Calculated properties

| Formula | Symmetry | System | Functional | Result | observed |
|---|---|---|---|---|---|
| monoclinic selenium | C2/c, monoclinic | ε_biax = -0.5% in the (001) plane | LC-ωPBE | computed band gap 6.72 eV | unstrained Se (grey selenium): band gap = 1.8 eV (300 K) |
| Mo3ReS6Te2 | Cm | at 4 GPa | r²SCAN+D3(BJ) | V/N 18.5 A^3/atom | - |
| Ga5Al3P8 | Amm2 | - | DFT (PBEsol) | mh* (harmonic average over directions) 0.258 m_e | - |
| rhombohedral MgPb₄S₃Se₂ | R3m, rhombohedral | - | HSE06 hybrid DFT | computed minimum vertical band gap 1.629 eV; mh* (harmonic average over directions) 0.884 m_e | - |